Calculated properties

Calculations on Ti$_{2}$Pd$_{3}$Sb (C2/m) with r2SCAN yield a DOS at E$_{F}$ with SOC of 0.76 per eV per atom.
With r2SCAN, we obtain for CrCo2Ir (P4/mmm) a site-resolved magnetic moment (Cr) of -2.84 μ_B, a site-resolved magnetic moment (Co) of 1.75 μ_B and a site-resolved magnetic moment (Ir) of 0.51 μ_B.